Simulation summary

compound; space group; functional; bulk modulus [GPa]
Co3NiPd4; R-3m; SevenNet-0 (machine-learned potential); 165